Simulation summary

With GW (G0W0 from r2SCAN), we obtain for Cs2H2SSe (Pm) a calculated band gap of 5.24 eV.
Calculations on MgY2SiO6 (R-3) with BEEF-vdW yield a volume per atom of 10.6 Å3/atom.
With DFT (PBEsol), we obtain for Mg4CuIr (P4/mmm) a volume per atom of 19.9 Å3/atom.
With HSEsol, we obtain for infinite-layer NiLaO2 (biaxial ε_∥ = -1.6%, (001) plane) a calculated band gap of 0.00 eV.
Calculations on In2Na2TeSe3 (C2) with r2SCAN meta-GGA yield a ⟨d⟩ from the Na site to its 4 NNs of 2.948 Å.
Calculations on Tl2Au4SbBi (Fmmm) with WC (remark: doubtful: it includes the strain energy of another functional's geometry) yield a formation energy per atom of 0.11 eV/atom.
Calculations on ordered HfTe1.5Se0.5 (Cm) with PET-OMat-S (machine-learned potential) (remark: doubtful: it includes the strain energy of another functional's geometry) yield an energy of mixing ΔE_mix (reference states: HfSe2 and HfTe2, both in space group P-3m1) of 1.980 meV atom⁻¹.
With r2SCAN+D3(BJ), we obtain for Mo3S2SeTe3 (Cm) (at 4 GPa) a lowest q = 0 optical phonon frequency ν_opt (minus sign if imaginary) of 84.57 cm⁻¹.
With optB88-vdW, we obtain for Ta4Nb4NiPd3 (I4mm) (at 1.5 GPa) a N(E) within ~0.4 eV of E_F of 0.782 states/eV per atom.
Calculations on B2PAs (P-4m2) (at 4 GPa) with SOGGA11 (remark: doubtful) yield a total (electronic + ionic) dielectric constant of 10.2.
Calculations on ZnCu2Cl4 (I-42m) (at 16 GPa) with BEEF-vdW yield a volume per atom of 17.1 Å3/atom.
Calculations on Al2InP3 (I-4m2) with GFN1-xTB (tight binding) yield a volume per atom of 23.1 Å3/atom.
With HISS, we obtain for TaZr5 (P-62m) (remark: doubtful: differences from other cells or methods may come from unequal k-meshes, smearings or other settings) a N(E) within ~0.2 eV of E_F of 0.887 states/eV per atom.
Calculations on W2Nb3TaC3 (P3m1) with PET-MAD-S 1.6 (machine-learned potential) yield a Hill-averaged shear modulus G_H of 97.75 GPa, a polycrystalline Young's modulus (Hill) of 260.0 GPa, a C11 of 417.2 GPa, a C12 of 161.6 GPa, a C13 of 176.6 GPa and a C33 of 426.1 GPa.
With DFT (PBEsol), we obtain for Rb3CsN6I2 (P4) (remark: doubtful) a directionally averaged hole effective mass (harmonic mean) of 1.295 m_0.
Calculations on Co3Mo (Pm-3m) with r2SCAN meta-GGA (remark: without LO-TO splitting) yield a highest-frequency Γ mode without LO–TO splitting of 260 cm⁻¹.
Calculations on V2BaO6 (Pbam) (at the lattice parameters of BaNb2O6) with HISS yield a calculated E_g (direct) of 3.719 eV.
With HSE06 hybrid DFT, we obtain for MoTiZr (I4mm) (remark: doubtful: it includes the strain energy of another functional's geometry) a formation energy per atom of 0.03 eV/atom.
Calculations on Pt5Mn (P2/m) with r2SCAN meta-GGA yield a volume per atom of 15.1 Å3/atom.
With r2SCAN meta-GGA, we obtain for Hg4S3Se (Cm) a ρ of 7.548 g/cm^3, an average nearest-neighbor distance of 2.576 Å, a cell parameter a of 14.06 Å, a unit-cell parameter b of 4.235 Å, a c of 7.335 Å and a lattice parameter β (conventional cell) of 100.0 degrees.
Calculations on Y3Fe2Cd (P4/mmm) with HSE06 hybrid DFT (remark: doubtful) yield a C44 of 47.15 GPa, a Voigt-Reuss-Hill Poisson ratio ν_VRH of 0.251, a longitudinal sound velocity v_l (polycrystalline) of 4.301 km s⁻¹, an aggregate shear-wave velocity V_S of 2.479 km s⁻¹ and a θ_D from elastic constants of 283.8 K.
With PET-MAD-S 1.6 (machine-learned potential), we obtain for PtNb2 (I4/mcm) (at 9 GPa) a volume per atom of 17.0 Å3/atom.
With DFT (PBEsol), we obtain for Cu4Zn2Si2Se5S3 (P1) a lowest q = 0 optical phonon frequency ν_opt (minus sign if imaginary) of 51.55 cm⁻¹.
With DFT (PBEsol), we obtain for Hg4BeSe5 (I-4) (biaxial ε_∥ = +2%, (001) plane) a strain energy per atom of 3.051 meV atom⁻¹ and a mean in-plane stress σ_∥ (positive = tensile) of 0.950 GPa.